DFT results

| Crystal | Case | Method | Remark | Energy relative to the mean of the two neighbouring charge states (positive if this form is never stable) [eV] |
|---|---|---|---|---|
| Ga2O3 with an amorphous structure | O vacancy holding one H (charge 0; as H on metal; the missing O was bonded to 3 Ga; nearest metals Ga at 1.9 Å, Ga at 2.0 Å, Ga at 2.4 Å, Ga at 3.4 Å and Ga at 3.6 Å) | DFT-HSE06 | not checked against measurements; a learned potential made the glass; it may ionize in a larger cell | 0.32 |
| amorphous oxide of In and Ga in the atomic ratio 1:2 | O vacancy (charge +1; the missing O was bonded to 2 In and 1 Ga; nearest metals Ga at 1.9 Å, In at 2.1 Å, In at 2.7 Å, Ga at 3.5 Å and Ga at 3.5 Å) | DFT-HSE06 | not checked against measurements; a learned potential made the glass | 0.66 |
| amorphous In-Ga-Zn oxide (In:Ga:Zn = 2:1:3) | O vacancy (charge +1; the missing O was bonded to 2 In, 1 Ga and 1 Zn; nearest metals Ga at 1.8 Å, In at 2.3 Å, In at 2.4 Å, Zn at 2.5 Å and Ga at 3.2 Å) | DFT-HSE06 | not checked against measurements; a learned potential made the glass; it may ionize in a larger cell | 0.91 |
| In-Ga-Zn oxide (amorphous, 5:1:6 metal atomic ratio) | O vacancy (charge +1; the missing O was bonded to 1 In and 3 Zn; nearest metals In at 2.0 Å, Zn at 2.4 Å, Zn at 2.5 Å, Zn at 2.7 Å and Zn at 3.7 Å) | DFT-HSE06 | not checked against measurements; a learned potential made the glass | 0.69 |
| In-Ga-Zn oxide (amorphous, 1:3:2 metal atomic ratio) | O vacancy (charge +1; the missing O was bonded to 3 Ga; nearest metals Ga at 1.7 Å, Ga at 1.7 Å, Zn at 3.1 Å, Ga at 3.3 Å and Zn at 3.3 Å) | DFT-HSE06 | not checked against measurements; a learned potential made the glass | 1.30 |
| In-Ga-Zn oxide (amorphous, 1:1:2 metal atomic ratio) | O vacancy holding one H (charge 0; as H on metal; the missing O was bonded to 2 In and 2 Zn; nearest metals In at 1.9 Å, Zn at 2.0 Å, Zn at 2.2 Å, In at 2.7 Å and Zn at 3.5 Å) | DFT-HSE06 | not checked against measurements; a learned potential made the glass | 0.89 |
| amorphous Ga-Zn oxide (Ga:Zn = 5:1) | O vacancy (charge +1; the missing O was bonded to 3 Ga; nearest metals Ga at 1.5 Å, Ga at 1.9 Å, Ga at 2.2 Å, Ga at 3.2 Å and Ga at 3.6 Å) | DFT-HSE06 | not checked against measurements; a learned potential made the glass | 1.57 |
| In-Ga-Zn oxide (amorphous, 4:2:3 metal atomic ratio) | O vacancy (charge +1; the missing O was bonded to 2 In and 2 Zn; nearest metals In at 1.9 Å, Zn at 2.2 Å, In at 2.3 Å, Zn at 2.6 Å and In at 3.4 Å) | DFT-HSE06 | not checked against measurements; a learned potential made the glass | 0.41 |
| In-Ga-Zn oxide (amorphous, 1:4:1 metal atomic ratio) | O vacancy holding one H (charge 0; as H on metal; the missing O was bonded to 1 In, 1 Ga and 1 Zn; nearest metals Ga at 1.7 Å, In at 1.8 Å, Zn at 2.1 Å, Ga at 3.5 Å and Zn at 3.6 Å) | DFT-HSE06 | not checked against measurements; a learned potential made the glass; it may ionize in a larger cell | 0.78 |
| amorphous In-Ga-Zn oxide (In:Ga:Zn = 4:1:1) | O vacancy holding one H (charge 0; as H on metal; the missing O was bonded to 2 In, 1 Ga and 1 Zn; nearest metals Zn at 2.0 Å, In at 2.3 Å, In at 2.3 Å, Ga at 2.3 Å and Ga at 3.3 Å) | DFT-HSE06 | not checked against measurements; a learned potential made the glass; it may ionize in a larger cell | 0.53 |
| In-Ga-Zn oxide (amorphous, 1:3:6 metal atomic ratio) | O vacancy (charge +1; the missing O was bonded to 2 Ga and 1 Zn; nearest metals Ga at 1.8 Å, Zn at 2.2 Å, Ga at 2.3 Å, Zn at 3.1 Å and Ga at 3.1 Å) | DFT-HSE06 | not checked against measurements; a learned potential made the glass; it may ionize in a larger cell | 0.67 |
| amorphous In-Ga-Zn oxide (In:Ga:Zn = 3:1:2) | O vacancy (charge +1; the missing O was bonded to 2 In and 1 Ga; nearest metals In at 1.9 Å, In at 2.1 Å, Ga at 2.3 Å, In at 3.3 Å and In at 3.7 Å) | DFT-HSE06 | not checked against measurements; a learned potential made the glass; it may ionize in a larger cell | 0.57 |